First-principles data

OH adsorbed on Pt(111)-(2×2)-O with 0.25 ML O in fcc hollows (molecular adsorption, coverage 0.94 nm⁻²) was studied in vdW-DF2, where its min. d(O–Pt), adsorbate O to surface Pt equals 2.04 Å.